{"formula": "a C dangling bond (backed by three Si) near the interface of SiO2 on the polar faces of 4H-SiC", "case": "0.8 Å into the 4H-SiC from interface 2, the C face, (000-1), of 4H-SiC against SiO2, total charge 0, reaction: C-H → bare C + H on a nearby anion", "xc": "RPBE + transition-state theory with a kT/h prefactor", "remark": "one path at one site in one model; the products have a lower arrangement; the same calculation in HSE06 missed its lab check", "log10(k_reverse [s⁻¹]) at 125 °C, incl. ZPE": 9.8, "log10(k_reverse [s⁻¹]) at 400 °C, incl. ZPE": 11.3}
{"formula": "O-vacancy defect near the GeO2/Ge(001) interface, structure 2", "case": "1.5 Å into the Ge from interface 1, total charge 0, reaction: Ge-Ge + H2O → Ge-OH + H-Ge", "xc": "HISS + transition-state theory with a kT/h prefactor", "remark": "one path at one site in one model; the products have a lower arrangement; not checked against measurements", "log10(k_reverse [s⁻¹]) at 125 °C, incl. ZPE": 3.5, "log10(k_reverse [s⁻¹]) at 400 °C, incl. ZPE": 7.6}
{"formula": "an O vacancy near the interface of amorphous SiO2 on β-Ga2O3(-201)", "case": "0.9 Å into the β-Ga2O3 from interface 2, total charge +1, reaction: H in the O vacancy → the vacancy + H on a nearby anion", "xc": "r2SCAN + transition-state theory with a kT/h prefactor", "remark": "one path at one site in one model; the products have a lower arrangement; not checked against measurements", "log10(k_reverse [s⁻¹]) at 125 °C, incl. ZPE": 9.2, "log10(k_reverse [s⁻¹]) at 400 °C, incl. ZPE": 11.0}
{"formula": "threefold-coordinated Ga atom with one dangling bond and three N neighbours, near the interface between HfO2 and GaN(0001)", "case": "0.7 Å into the GaN from interface 1, the Ga face, (0001), of GaN against HfO2, total charge 0, reaction: Ga• + NH3 → Ga-NH2 + H", "xc": "HISS + transition-state theory with a kT/h prefactor", "remark": "one path at one site in one model; the released atom ends up bonded, not free; the path may cross electronic states; an end point may not be fully relaxed; may include a change elsewhere in the stack; more than one step, with one saddle converged; the products have a lower arrangement; the end differs between HSE06 and r2SCAN; not checked against measurements", "log10(k_reverse [s⁻¹]) at 125 °C, incl. ZPE": -1.1, "log10(k_reverse [s⁻¹]) at 400 °C, incl. ZPE": 4.8}
{"formula": "a regular In-O bond near the interface of Al2O3 on cation-terminated In0.5Ga0.5As(001)", "case": "0.5 Å into the amorphous Al2O3 from interface 1, the upper cation-terminated (001) face of In0.5Ga0.5As against Al2O3, total charge 0, reaction: In-O + H2O → In-OH + H-O", "xc": "HISS + transition-state theory with a kT/h prefactor", "remark": "one path at one site in one model; the products have a lower arrangement; not checked against measurements", "log10(k_reverse [s⁻¹]) at 125 °C, incl. ZPE": 3.3, "log10(k_reverse [s⁻¹]) at 400 °C, incl. ZPE": 7.4}
{"formula": "a regular Si-O bond near the interface of HfO2 on Si(001)", "case": "0.1 Å into the Si from interface 2, the lower (001) face of Si against HfO2, total charge 0, reaction: Si-O + H2 → Si-H + H-O", "xc": "r2SCAN + transition-state theory with a kT/h prefactor", "remark": "one path at one site in one model; the products have a lower arrangement; not checked against measurements", "log10(k_reverse [s⁻¹]) at 125 °C, incl. ZPE": 5.8, "log10(k_reverse [s⁻¹]) at 400 °C, incl. ZPE": 9.0}
{"formula": "a regular Al-O bond near the interface of amorphous Al2O3 on SnO(001)", "case": "0.4 Å into the amorphous Al2O3 from interface 1, total charge 0, reaction: Al-O + H2 → Al-H + H-O", "xc": "HISS + transition-state theory with a kT/h prefactor", "remark": "one path at one site in one model; an end point may not be fully relaxed; may include a change elsewhere in the stack; the products have a lower arrangement; not checked against measurements", "log10(k_reverse [s⁻¹]) at 125 °C, incl. ZPE": 9.4, "log10(k_reverse [s⁻¹]) at 400 °C, incl. ZPE": 11.1}
{"formula": "near-interface oxygen vacancy in a-Al2O3/a-SiO2", "case": "6.1 Å into the amorphous SiO2 from interface 1, total charge 0, reaction: among the atoms of Si-Si + HF, a step that breaks F-H and forms Si-H and Si-F", "xc": "HSE06 + transition-state theory with a kT/h prefactor", "remark": "one path at one site in one model; a more direct path may be much lower; may include a change elsewhere in the stack; not checked against measurements", "log10(k_reverse [s⁻¹]) at 125 °C, incl. ZPE": -40.3, "log10(k_reverse [s⁻¹]) at 400 °C, incl. ZPE": -18.3}
{"formula": "dangling bond on a germanium atom with two Ge and one O nearest neighbors, in the vicinity of the SiO2/Ge(001) interface", "case": "0.6 Å into the Ge from interface 1, total charge 0, reaction: Ge• + NH3 → Ge-NH2 + H", "xc": "r2SCAN + transition-state theory with a kT/h prefactor", "remark": "one path at one site in one model; the bonds that change differ from those named; the released atom ends up bonded, not free; not checked against measurements", "log10(k_reverse [s⁻¹]) at 125 °C, incl. ZPE": 9.6, "log10(k_reverse [s⁻¹]) at 400 °C, incl. ZPE": 11.2}
{"formula": "a Ge dangling bond (backed by three Si) near the interface of SiO2 on relaxed Si0.75Ge0.25(001)", "case": "0.5 Å into the Si0.75Ge0.25 from interface 2, total charge 0, reaction: Ge• + NH3 → Ge-NH2 + H", "xc": "r2SCAN+rVV10 + transition-state theory with a kT/h prefactor", "remark": "one path at one site in one model; the bonds that change differ from those named; the released atom ends up bonded, not free; the products have a lower arrangement; not checked against measurements", "log10(k_reverse [s⁻¹]) at 125 °C, incl. ZPE": 8.7, "log10(k_reverse [s⁻¹]) at 400 °C, incl. ZPE": 10.7}
{"formula": "O vacancy near the amorphous HfO2/amorphous SiO2 interface (model 2)", "case": "1.0 Å into the amorphous HfO2 from interface 1, total charge 0, reaction: the O vacancy + H2 → 2 H on its cations", "xc": "HSE06 + transition-state theory with a kT/h prefactor", "remark": "one path at one site in one model; the H2 is bound to the site; not checked against measurements", "log10(k_reverse [s⁻¹]) at 125 °C, incl. ZPE": -4.1, "log10(k_reverse [s⁻¹]) at 400 °C, incl. ZPE": 3.1}
{"formula": "threefold-coordinated Ga atom with one dangling bond and three As neighbours, near the interface between HfO2 and GaAs(110)", "case": "1.0 Å into the GaAs from interface 2, the lower (110) face of GaAs against HfO2, total charge 0, reaction: Ga• + H2O → Ga-OH + H", "xc": "HISS + transition-state theory with a kT/h prefactor", "remark": "one path at one site in one model; the dangling bond's spin starts on another atom; the released atom ends up bonded, not free; not checked against measurements", "log10(k_reverse [s⁻¹]) at 125 °C, incl. ZPE": -0.3, "log10(k_reverse [s⁻¹]) at 400 °C, incl. ZPE": 5.3}
{"formula": "N vacancy near the SiO2/GaN interface, polar faces of GaN", "case": "5.9 Å into the GaN from interface 2, the N face, (000-1), of GaN against SiO2, total charge +1, reaction: the N vacancy + H2 → 2 H on its cations", "xc": "HSE06 + transition-state theory with a kT/h prefactor", "remark": "one path at one site in one model; the H2 is bound to the site; not checked against measurements", "log10(k_reverse [s⁻¹]) at 125 °C, incl. ZPE": -10.6, "log10(k_reverse [s⁻¹]) at 400 °C, incl. ZPE": -0.7}
{"formula": "O vacancy near the interface of SiO2 on strain-relaxed Si0.5Ge0.5(001)", "case": "0.1 Å into the Si0.5Ge0.5 from interface 1, total charge 0, reaction: Si-Si + H2 → Si-H + H-Si", "xc": "HSE06 + transition-state theory with a kT/h prefactor", "remark": "one path at one site in one model; not checked against measurements", "log10(k_reverse [s⁻¹]) at 125 °C, incl. ZPE": -8.2, "log10(k_reverse [s⁻¹]) at 400 °C, incl. ZPE": 0.7}
{"formula": "a Si dangling bond (backed by one Ge, one O and one Si) near the interface of HfO2/SiO2 on Si0.75Ge0.25(001) strained to Si", "case": "0.6 Å into the Si0.75Ge0.25 from interface 1, the upper (001) face of Si0.75Ge0.25 against SiO2, total charge 0, reaction: Si• + H2O → Si-OH + H", "xc": "r2SCAN+rVV10 + transition-state theory with a kT/h prefactor", "remark": "one path at one site in one model; the released atom ends up bonded, not free; an end point may not be fully relaxed; the products have a lower arrangement; not checked against measurements", "log10(k_reverse [s⁻¹]) at 125 °C, incl. ZPE": 6.0, "log10(k_reverse [s⁻¹]) at 400 °C, incl. ZPE": 9.1}
{"formula": "In dangling bond (backed by two As and two O) near the Al2O3/In-terminated InAs(001) interface", "case": "1.0 Å into the InAs from interface 1, the upper cation-terminated (001) face of InAs against Al2O3, total charge 0, reaction: In• + NH3 → In-NH2 + H", "xc": "r2SCAN + transition-state theory with a kT/h prefactor", "remark": "one path at one site in one model; an end point may not be fully relaxed; may include a change elsewhere in the stack; the released atom ends up bonded, not free; not checked against measurements", "log10(k_reverse [s⁻¹]) at 125 °C, incl. ZPE": 1.2, "log10(k_reverse [s⁻¹]) at 400 °C, incl. ZPE": 6.2}